Calculated properties

crystal, space group, theory, slope of the VB edge energy vs. temperature at room temperature in a fixed cell [meV/K], zero-point renormalization of the valence band maximum at fixed lattice parameters [meV], valence band edge shift at room temperature (fixed lattice) [meV]
diamond-cubic Ge, Fd3̄m, r2SCAN meta-GGA, 0.12, 18, 43
ordered Mg₀.₅Zn₀.₅O, Pmc2₁, r2SCAN meta-GGA, 0.27, 248, 295